First-principles data

BaNi3Zn2 (P6/mmm), neutral antisite Ni on the Zn sublattice, supercell size: 36 atoms, reference: pure elements
functional: r2SCAN
energy of formation: 0.73 eV